Ba₄Pd₃ in #220, Li_{Pd}, 1 of 12 replaced
functional: optPBE-vdW
remark: doubtful: it includes the strain energy of another functional's geometry
substitution energy: 1.7 eV

Nb₂MoSe₂Te₄ in #156, P_{Se} (site 1 of 2), 1 of 8 replaced
functional: DFT-LDA
remark: doubtful: it includes the strain energy of another functional's geometry
substitution energy: 1.0 eV